DFT results

SCAN run on PtFe [Pm-3m], at 7.5 GPa finished: magnetization M = 1.8 μ_B/atom; vs observed: PtFe (L1_0, P4/mmm) at ambient pressure: saturation moment per atom 1.7 μB (approximate value, magnetometry)